DFT results

When a sheet of CuAsO2 is calculated with DFT-HSE06, the ionization energy is 5.17 eV.
We ran TM on a NiTa(001) slab [P4/nmm] (17.3 Å slab) (remark: doubtful: it includes the strain energy of another functional's geometry) and found that its surface energy is 3.76 J/m2.